| compound | symmetry | theory | remark | heat of formation [eV atom⁻¹] |
|---|---|---|---|---|
| W2BSi | P-6m2, no. 187 | PBEsol | - | -0.10 |
| Ti4Co7Ge6 | Im-3m, no. 229 | PBE | doubtful: it includes the strain energy of another functional's geometry | -0.45 |
| HfSi2CGe2 | P3m1, no. 156 | r2SCAN | doubtful: it includes the strain energy of another functional's geometry | -0.02 |
| Ga4Se3Te3 | C2/m, no. 12 | LDA | - | -0.29 |
| Ge5SiN8 | R-3m, no. 166 | MACE-MPA-0 (machine-learned potential) | - | -0.16 |
| SnGe | I-4m2, no. 119 | LAK | - | 0.43 |
| AlB3P4 | Imm2 | PET-OMat-S (machine-learned potential) | doubtful: it includes the strain energy of another functional's geometry | 0.21 |
| InGaScAlO6 | R3, no. 146 | SevenNet-l3i5 (machine-learned potential) | - | -2.44 |